Ru₄Sr₁₁O₂₄ in I4₁/a
functional: DFT-r2SCAN
cell volume per atom: 13.9 A^3/atom

LaYPdAu in F-43m
functional: DFT-r2SCAN
interband imaginary permittivity ε″ at 3 eV: 7.7
interband imaginary permittivity ε″ at 5 eV: 10

Co₄Ca₃As₄ in I4̄3m
functional: DFT-r2SCAN
largest magnetic moment from the spin density integrated over an atomic sphere: 1.05 μB
ΔE (lowest non-altermagnetic order minus lowest altermagnetic order): -81 meV per magnetic atom

CoPbRb₂O₄ in I4̄
functional: r²SCAN+U
calculated minimum direct band gap: 0.59 eV
calculated band gap including spin-orbit coupling: 0.52 eV